First-principles data

Within DFT (r2SCAN), Bi2Ti3ScP2 (#187) (P3m1 order with 28% unlike pairs) is found to have a mean atomic volume of 19.7 Å³ per atom.